Computed values

crystal	case	theory	remark	result
low-density non-crystalline InGaZnO4 (mass density 5.53 g/cm³)	O atom (bonded to 1 In, 1 Ga and 1 Zn at 1.83 to 2.06 Å), defect-free, quenched sample 3	LAK on r²SCAN geometries	such values missed their lab check; a learned potential made the glass	¹⁷O C_Q 5.02 MHz
amorphous 1:1:2 indium-gallium-zinc oxide	O atom (bonded to 2 In and 2 Zn at 1.92 to 2.30 Å), defect-free, quenched sample 6	r2SCAN meta-GGA	such values missed their lab check; a learned potential made the glass	¹⁷O C_Q -2.28 MHz; EFG asymmetry parameter η 0.77